Simulation summary

compound & space group & functional & computed largest gap near E_F [eV] & computed energy of the lowest unoccupied state relative to the highest occupied state [eV] \\
\hline
Si7C4Ge3 & No. 146 & WC & 0.498 & 0.498 \\